Calculated properties

Q: What does r²SCAN give for KIrF6 (11-20) (space group #166) (thickness t = 3.8 Å)?
A: The ionization energy is 7.19 eV.

Task: estimate the HSE06 result for Ga2V2O7 (110) (space group #12) (thickness t = 9.7 Å).
Answer: magnetic moment 0.18 μB per atom

Q: What does r²SCAN give for In substituting for Pd (site 3 of 3) in La2Pd4GaAs3 (space group C222) (1 in 12)?
A: The lattice constant a is 6.188 Å, the lattice constant b is 6.193 Å, the lattice constant c is 10.42 Å, the mean distance from the doped site to its 5 nearest neighbours is 2.726 Å and the change in volume per atom is 2.250 %.

Q: What does r²SCAN give for InGa5NP4As (space group #146)?
A: The electron effective mass is 0.09 electron masses.